| crystal | symmetry | system | method | ΔE (RPBE) relative to the lower-lying structure in the trial report [meV atom⁻¹] |
|---|---|---|---|---|
| AlP | No. 136 | compare: structure | RPBE against the same structure relaxed again | 56 |